MoS<sub>3</sub>Se<sub>3</sub>W<sub>2</sub>, sheet, uniaxial strain ε<sub>yy</sub> = +1.2%, y in-plane and ⊥ shortest lattice vector by Stillinger-Weber (force field) -> energy relative to the unstrained structure 1.500 meV atom⁻¹, 2D uniaxial stress σ (positive in tension) 1.338 N/m
BaZrO3 in I4/mcm, -0.5% uniaxial strain along [001] by SevenNet-0 (machine-learned potential) -> energy relative to the unstrained structure 0.290 meV atom⁻¹, stress along the uniaxial loading direction (positive for tension) -1.230 GPa
Sr-Ca-Ni-Zn compound SrCaNi<sub>5</sub>Zn<sub>5</sub> in Cmm2, -3% uniaxial deformation along [100] by MACE-MPA-0 (machine-learned potential) -> energy relative to the unstrained structure 4.165 meV atom⁻¹, stress along the uniaxial loading direction (positive for tension) -2.800 GPa
tiemannite (HgSe), +1.5% isotropic strain within the (001) plane by DFT (r2SCAN) -> energy relative to the unstrained structure 1.309 meV atom⁻¹, average of the two in-plane principal stresses (tension taken as positive) 0.494 GPa
CoCuSi<sub>2</sub> (cobalt copper silicide) in Pmc2<sub>1</sub>, +2.25% biaxial strain in (001), no Poisson relaxation by PET-OMAD-S (machine-learned potential) -> energy relative to the unstrained structure 11.94 meV atom⁻¹, average of the two in-plane principal stresses (tension taken as positive) 6.609 GPa
Pb<sub>2</sub>ZrTiO<sub>6</sub> (lead zirconium titanium oxide) in Pmm2, +0.75% isotropic strain within the (010) plane by DFT-PBEsol -> energy relative to the unstrained structure 0.887 meV atom⁻¹, average of the two in-plane principal stresses (tension taken as positive) 1.362 GPa
NbO<sub>2</sub> (niobium oxide) in C2/m, -4.5% [001] uniaxial strain, lateral dimensions fixed by DFT-PBE -> energy relative to the unstrained structure 22.02 meV atom⁻¹, stress along the uniaxial loading direction (positive for tension) -11.79 GPa
GeO<sub>8</sub>Ti<sub>3</sub> in R3m, +3.6% biaxial strain in (0001), no Poisson relaxation by GFN1-xTB (tight binding) -> energy relative to the unstrained structure 26.64 meV atom⁻¹, average of the two in-plane principal stresses (tension taken as positive) 5.244 GPa
rock-salt AsLa in Fm-3m, -1.2% isotropic strain within the (001) plane by DFT-PBE -> energy relative to the unstrained structure 4.733 meV atom⁻¹, average of the two in-plane principal stresses (tension taken as positive) -2.146 GPa
SSe<sub>3</sub>Sn<sub>4</sub> in Pm, -1% uniaxial deformation along [001] by rev-vdW-DF2 -> energy relative to the unstrained structure 0.467 meV atom⁻¹, stress along the uniaxial loading direction (positive for tension) -0.542 GPa
paraelectric LiNbO<sub>3</sub>, -1.5% isotropic strain within the (0001) plane by PET-OMAD-S (machine-learned potential) -> energy relative to the unstrained structure 4.018 meV atom⁻¹, average of the two in-plane principal stresses (tension taken as positive) -4.152 GPa
Ti<sub>2</sub>NbTaSi<sub>4</sub> (titanium niobium tantalum silicide) in Pmmm, +0.8% isotropic strain within the (010) plane by PET-OMAD-S (machine-learned potential) -> energy relative to the unstrained structure 1.955 meV atom⁻¹, average of the two in-plane principal stresses (tension taken as positive) 2.574 GPa
Ti-V compound TiV<sub>2</sub> in Fd-3m, +0.75% uniaxial deformation along [111] by MEAM (force field) -> energy relative to the unstrained structure 0.454 meV atom⁻¹, stress along the uniaxial loading direction (positive for tension) 1.300 GPa
paraelectric hexagonal MnO<sub>3</sub>Y, +1% isotropic strain within the (10-10) plane by PET-OMat-S (machine-learned potential) -> energy relative to the unstrained structure 1.873 meV atom⁻¹, average of the two in-plane principal stresses (tension taken as positive) 2.316 GPa
stishovite (O<sub>2</sub>Si), +1.5% uniaxial deformation along [100] by DFT-PBEsol -> energy relative to the unstrained structure 1.587 meV atom⁻¹, stress along the uniaxial loading direction (positive for tension) 4.692 GPa
Ta-Ni-Al compound Ta<sub>4</sub>NiAl<sub>11</sub> in C222, -2% isotropic strain within the (001) plane by EAM (force field) (remark: doubtful: it relaxed to a cell whose proportions differ from the given one's by over 8%) -> energy relative to the unstrained structure 7.433 meV atom⁻¹, average of the two in-plane principal stresses (tension taken as positive) -3.445 GPa
Si2N2O in Cmc21, -1.2% biaxial strain in the (010) plane by DFT-PBE -> energy relative to the unstrained structure 3.844 meV atom⁻¹, average of the two in-plane principal stresses (tension taken as positive) -3.828 GPa
GeSb<sub>2</sub>SnTe<sub>5</sub> in Cm, +2% [001] uniaxial strain, lateral dimensions fixed by DFT-PBE -> energy relative to the unstrained structure 1.176 meV atom⁻¹, stress along the uniaxial loading direction (positive for tension) 0.636 GPa
PtSeTe in P3m1, -2.4% uniaxial deformation along [11-20] by MACE-MPA-0 (machine-learned potential) (remark: doubtful: it relaxed to a cell whose proportions differ from the given one's by over 8%) -> energy relative to the unstrained structure 3.711 meV atom⁻¹, stress along the uniaxial loading direction (positive for tension) -1.988 GPa
SbTeTh in P4/nmm, -1% isotropic strain within the (100) plane by DFT (r2SCAN) -> energy relative to the unstrained structure 2.130 meV atom⁻¹, average of the two in-plane principal stresses (tension taken as positive) -1.120 GPa
Ti2PtPdSi2 in Pmn21, +2.4% uniaxial strain along [001] by DFT-PBE -> energy relative to the unstrained structure 6.423 meV atom⁻¹, stress along the uniaxial loading direction (positive for tension) 5.684 GPa
Ni-Ag-Sn compound Ni<sub>2</sub>AgSn in Fm-3m, +3.6% isotropic strain within the (110) plane by PET-OMat-S (machine-learned potential) -> energy relative to the unstrained structure 20.64 meV atom⁻¹, average of the two in-plane principal stresses (tension taken as positive) 5.665 GPa
anatase (O<sub>2</sub>Ti), +2% isotropic strain within the (001) plane by GFN1-xTB (tight binding) -> energy relative to the unstrained structure 5.232 meV atom⁻¹, average of the two in-plane principal stresses (tension taken as positive) 4.082 GPa
chalcopyrite MgN<sub>2</sub>Si, +0.8% uniaxial deformation along [001] by DFT (r2SCAN) -> energy relative to the unstrained structure 0.195 meV atom⁻¹, stress along the uniaxial loading direction (positive for tension) 0.748 GPa
tetragonal HfO<sub>3</sub>Sr, +2.25% uniaxial deformation along [100] by PET-OMat-S (machine-learned potential) -> energy relative to the unstrained structure 4.598 meV atom⁻¹, stress along the uniaxial loading direction (positive for tension) 4.687 GPa
ScRh<sub>3</sub>Co<sub>3</sub>P<sub>4</sub> (scandium rhodium cobalt phosphide) in Pm, -3.6% uniaxial deformation along [010] by PET-OMat-S (machine-learned potential) -> energy relative to the unstrained structure 9.521 meV atom⁻¹, stress along the uniaxial loading direction (positive for tension) -6.596 GPa
AsIn<sub>3</sub>P<sub>2</sub> in P3m1, -0.75% isotropic strain within the (0001) plane by DFT (LDA) -> energy relative to the unstrained structure 1.262 meV atom⁻¹, average of the two in-plane principal stresses (tension taken as positive) -1.067 GPa
Ag<sub>5</sub>Ti<sub>2</sub>F<sub>13</sub> (silver titanium fluoride) in C2/m, +1.5% isotropic strain within the (001) plane by DFT-PBEsol -> energy relative to the unstrained structure 1.388 meV atom⁻¹, average of the two in-plane principal stresses (tension taken as positive) 1.133 GPa
Cd<sub>8</sub>Se<sub>5</sub>Te<sub>3</sub> in P3m1, -2% isotropic strain within the (0001) plane by PET-OMat-S (machine-learned potential) -> energy relative to the unstrained structure 5.768 meV atom⁻¹, average of the two in-plane principal stresses (tension taken as positive) -1.451 GPa
CuOScTe in Pmm2, +2% isotropic strain within the (001) plane by DFT-PBE -> energy relative to the unstrained structure 8.525 meV atom⁻¹, average of the two in-plane principal stresses (tension taken as positive) 3.568 GPa
3R-CuInO<sub>2</sub>, -1.6% isotropic strain within the (10-10) plane by DFT-PBE -> energy relative to the unstrained structure 6.015 meV atom⁻¹, average of the two in-plane principal stresses (tension taken as positive) -4.122 GPa
Au-Cu-Sn compound AuCuSn<sub>8</sub> in C222, +3% [100]/[001] shear strain by DFT (r2SCAN) -> energy relative to the unstrained structure 2.073 meV atom⁻¹, shear component of the stress tensor 0.890 GPa